Computed values

crystal & case & method & remark & result \\
\hline
the gas-phase reaction TiCp2(OiPr)2 → TiCp2(OH)(OiPr) + propene & - & ωB97M(2)//PBE0-D3(BJ) & not checked against measurements & reaction enthalpy ΔH$_{r}$ at T = 298 K 70.9 kJ/mol \\
gas-phase reaction Rh(cod)Cp → RhCp + cod & cod: 1,5-cyclooctadiene & RPBE//PBE0-D3(BJ) & not checked against measurements & reaction enthalpy Δ$_{r}$H at T = 298 K 295.2 kJ/mol \\
gas-phase reaction Ni(dmap)2 → Ni(dmap)(CH3) + CH3N(CH3)CH2CHO & dmap: 1-dimethylamino-2-propoxide & ωB97M-V//PBE0-D3(BJ) & not checked against measurements; unsure, as CCSD(T) disagrees; a ground state's spin is unsure & reaction enthalpy Δ$_{r}$H at T = 298 K 236.2 kJ/mol \\
gas-phase reaction C6H5NH2 + Si(O)(OSiH3)2 → Si(OH)(OSiH3)2(NHC6H5) & second reactant: a molecular model of a silanone, which is an Si=O; surface modeled: silica & ωB97M-V//ωB97X-D3(BJ) & not checked against measurements & enthalpy change of the reaction at 298 K -263.2 kJ/mol; Gibbs free energy of reaction at 100 °C and 1 bar -196.0 kJ/mol; Gibbs free energy of reaction at 200 °C and 1 bar -177.6 kJ/mol; Gibbs free energy of reaction at 300 °C and 1 bar -159.4 kJ/mol; Gibbs free energy of reaction at 400 °C and 1 bar -141.3 kJ/mol \\